LiAg3Cl4 in C2/m, No. 12, fixed LiAg3Br4 cell by PW91 → theoretical band gap 1.46 eV